When a Si dangling bond (backed by three O) with added O near the interface of nitrided SiO2 on Si(001) (5.9 Å from interface 1 on the amorphous SiO2 side) is calculated with r²SCAN (remark: one site in one model; the site was built around H, so may be tight; a lower structure may be missing; the passivant also bonds to other atoms; not checked against measurements), the ΔE_rxn for passivation (ref. molecular O2, E_F at Si midgap, neg. = exothermic) is -3.88 eV and the passivation energy using H2O, liberating H2, negative when exothermic, with E_F at gap centre of Si is -1.40 eV. We ran HSE06 on a Ge dangling bond (backed by three O) with added O near the interface of GeO2 on Ge(001) (3.6 Å from interface 2 on the amorphous GeO2 side) (remark: one site in one model; a nearby site is lower; a lower state of another sort isn't counted; the site was built around H, so may be tight; a lower structure may be missing; the passivant also bonds to other atoms; its rebonding leaves an atom further out short of a bond; not checked against measurements) and found that its ΔE_rxn for passivation (ref. molecular O2, E_F at Ge midgap, neg. = exothermic) is -2.43 eV and its passivation energy using H2O, liberating H2, negative when exothermic, with E_F at gap centre of Ge is 0.18 eV.